Crystal	Symmetry	Case	Method	Remark	Cleavage energy [J/m^2]
2H-WS2	P63/mmc	sheet, 1 layer	r²SCAN+rVV10	-	0.37
Al2SeS	P6_3mc	two-dimensional crystal, 3-layer slab	MACE-MPA-0+D3(BJ) (machine-learned potential)	-	0.18
In4Se3S	Pm	sheet, 2 layers	MACE-MPA-0+D3(BJ) (machine-learned potential)	-	0.29
HfSn4S10	C2/m	sheet, 1 layer	r²SCAN+rVV10	doubtful: it includes the strain energy of another functional's geometry	0.37
α-PtO2	P-3m1	sheet, 2 layers	vdW-DF-C09	-	0.65
Hf4ZrSe10	C2/m	sheet, 2 layers	PBE+D3(BJ)	-	0.46
InGaSSe	P3m1	two-dimensional crystal, 4-layer slab	PET-MAD-S 1.6+D3(BJ) (machine-learned potential)	-	0.32
MnReS4	P-1	two-dimensional crystal, 2-layer slab	PBE+D3(BJ)	doubtful	0.47
WSeTe	P6_3mc	two-dimensional crystal, layer number N = 1	r²SCAN+D3(BJ)	-	0.48
Sb2Se3	Pnma	two-dimensional crystal, layer number N = 1	PET-OMat-S+D3(BJ) (machine-learned potential)	-	0.53
InP	P4/nmm	two-dimensional crystal, 4-layer slab	LDA	doubtful: it includes the strain energy of another functional's geometry	0.67
gamma-GaSe	R3m	two-dimensional crystal, 3-layer slab	r²SCAN+D3(BJ)	-	0.26
Hf2TiS6	C2/m	two-dimensional crystal, layer number N = 1	PET-MAD-S 1.6+D3(BJ) (machine-learned potential)	-	0.38
CuScAsCl	R3m	two-dimensional crystal, 2-layer slab	PBE+D3(BJ)	-	0.40
V2CO2	I-4m2	two-dimensional crystal, 2-layer slab	PBE+D3(BJ)	-	0.47
As4S3Se3	Cm	two-dimensional crystal, 2-layer slab	PBE+D3(BJ)	-	0.47
Zr2Sn2S5Se3	Pm	two-dimensional crystal, 2-layer slab	PET-OMAD-S+D3(BJ) (machine-learned potential)	-	0.61
PbSe	Cmcm	two-dimensional crystal, 4-layer slab	optB88-vdW	-	0.46
WMoO4	Cm	two-dimensional crystal, 2-layer slab	PBE+D3(BJ)	-	0.49
CaMg2I6	C2/m	two-dimensional crystal, 2-layer slab	MACE-MPA-0+D3(BJ) (machine-learned potential)	-	0.21
Nb2SeS3Br4	Cm	two-dimensional crystal, 2-layer slab	MACE-MPA-0+D3(BJ) (machine-learned potential)	-	0.38
MoSeTe	R3m	two-dimensional crystal, 4-layer slab	SevenNet-0+D3(BJ) (machine-learned potential)	-	0.58
TiSeTe	P3m1	two-dimensional crystal, layer number N = 1	PBE+D3(BJ)	-	0.58
3R-MoS2	R3m	sheet, 2 layers	SevenNet-0+D3(BJ) (machine-learned potential)	-	0.51
CdI2-type MgCl2	-	two-dimensional crystal, 2-layer slab	LDA	-	0.17
4H-SnS2	P6_3mc	two-dimensional crystal, 4-layer slab	PBE+D3(BJ)	-	0.33
BiSbSeTe2	R3m	sheet, 3 layers	PBEsol+D3(BJ)	-	0.82
LaTe3	Cmcm	two-dimensional crystal, 2-layer slab	vdW-DF-C09	doubtful	0.63
alpha-GeS	-	two-dimensional crystal, 2-layer slab	LDA	-	0.59
C	Fmmm	two-dimensional crystal, 3-layer slab	r²SCAN+rVV10	doubtful	0.44
Pt2SSe3	Pm	two-dimensional crystal, 2-layer slab	optB88-vdW	-	0.44
ZrSnSe4	C2/m	two-dimensional crystal, layer number N = 1	PBE+D3(BJ)	-	0.39